low-density a-InGaZnO$_{4}$ model with ρ = 5.53 g·cm⁻³, O atom (bonded to 1 In, 1 Ga and 2 Zn at 1.86 to 2.25 Å), melt-quench model no. 6, without defects by HSE06 on r2SCAN geometries (remark: such values missed their lab check; a learned potential made the glass; the sign means little, as η is near 1) → quadrupole coupling C_Q of ¹⁷O 3.21 MHz
amorphous InGaO_x (In/Ga = 1/1), O atom (bonded to 1 In and 2 Ga at 1.83 to 2.09 Å), melt-quench model no. 3, without defects by r2SCAN with semicore states (remark: such values missed their lab check; a learned potential made the glass) → quadrupole coupling C_Q of ¹⁷O 5.77 MHz
amorphous oxide with a metal composition of In:Ga:Zn = 2:2:1, O atom (bonded to 1 In, 1 Ga and 1 Zn; 2.84 Å from the defect) at interstitial H (charge +1; as a hydroxyl; nearest metals Ga at 2.4 Å, In at 2.5 Å, Ga at 2.7 Å, Ga at 2.8 Å and In at 3.2 Å) by HSE06 on r2SCAN geometries (remark: such values missed their lab check; a learned potential made the glass; the sign means little, as η is near 1) → quadrupole coupling C_Q of ¹⁷O 5.14 MHz
amorphous oxide with a metal composition of In:Ga:Zn = 10:1:1, O atom (bonded to 2 In and 1 Ga; 2.73 Å from the defect) at interstitial H (charge -1; as H on metal; nearest metals In at 2.0 Å, In at 2.0 Å, In at 2.5 Å, In at 3.0 Å and Zn at 3.1 Å) by HSE06 on r2SCAN geometries (remark: such values missed their lab check; a learned potential made the glass; usually not the lowest form at this charge) → quadrupole coupling C_Q of ¹⁷O 5.00 MHz
amorphous InZnO_x (In/Zn = 1/5), O atom (bonded to 1 In and 3 Zn; 3.65 Å from the defect) at interstitial H (charge +1; as a hydroxyl; nearest metals Zn at 2.4 Å, Zn at 2.5 Å, Zn at 2.5 Å, Zn at 2.6 Å and Zn at 2.7 Å) by r²SCAN (remark: such values missed their lab check; a learned potential made the glass; includes a lasting rearrangement of the glass) → quadrupole coupling C_Q of ¹⁷O -2.58 MHz, field-gradient asymmetry η 0.07
amorphous In-Ga-Zn oxide (In:Ga:Zn = 4:2:3), O atom (bonded to 2 Ga and 1 Zn; 3.81 Å from the defect) at interstitial H (charge -1; as a hydroxyl; nearest metals Ga at 2.2 Å, Zn at 2.2 Å, Ga at 2.5 Å, Zn at 2.6 Å and In at 3.1 Å) by r²SCAN (remark: such values missed their lab check; a learned potential made the glass; metals trap two of the electrons, and in HSE06 such forms are almost never as stable as charge +1; includes a lasting rearrangement of the glass) → quadrupole coupling C_Q of ¹⁷O 4.67 MHz, field-gradient asymmetry η 0.60
amorphous In-Zn oxide (In:Zn = 1:1), O atom (bonded to 3 In; 3.63 Å from the defect) at an O vacancy holding one H (charge +1; as H on metal; the missing O was bonded to 4 In; nearest metals In at 2.1 Å, In at 2.1 Å, In at 2.4 Å, In at 2.5 Å and In at 3.6 Å) by HSE06 on r2SCAN geometries (remark: such values missed their lab check; a learned potential made the glass) → quadrupole coupling C_Q of ¹⁷O 5.50 MHz
amorphous oxide with a metal composition of In:Ga:Zn = 1:1:4, O atom (bonded to 1 In, 1 Ga and 2 Zn; 2.62 Å from the defect) at interstitial H (charge -1; as a hydroxyl; nearest metals Zn at 2.3 Å, In at 2.6 Å, Ga at 2.7 Å, In at 2.8 Å and Ga at 2.8 Å) by r²SCAN (remark: such values missed their lab check; a learned potential made the glass; it may ionize in a larger cell; metals trap two of the electrons, and in HSE06 such forms are almost never as stable as charge +1) → quadrupole coupling C_Q of ¹⁷O 2.21 MHz, field-gradient asymmetry η 0.75
amorphous oxide with a metal composition of In:Ga:Zn = 1:2:1, O atom (of a hydroxyl; neighbours Ga at 2.05 Å (which has 5 O), Ga at 2.20 Å (4 O), In at 2.40 Å (7 O); H at 0.984 Å; 0.98 Å from the defect) at interstitial H (charge -1; as a hydroxyl; nearest metals Ga at 2.5 Å, Ga at 2.6 Å, Ga at 2.6 Å, Ga at 2.6 Å and In at 2.6 Å) by LAK on r2SCAN geometries (remark: such values missed their lab check; a learned potential made the glass; metals trap two of the electrons, and in HSE06 such forms are almost never as stable as charge +1; the sign means little, as η is near 1) → quadrupole coupling C_Q of ¹⁷O -4.81 MHz, field-gradient asymmetry η 0.96